According to DFT (r2SCAN), NaMg4Sb3 (sodium magnesium antimonide) (R-3m) has a ΔEf of -0.55 eV/atom.